DFT results

* PtCuO2 (P2/m): PBEsol mean distance from the Cu site to its 2 nearest neighbours 1.898 Å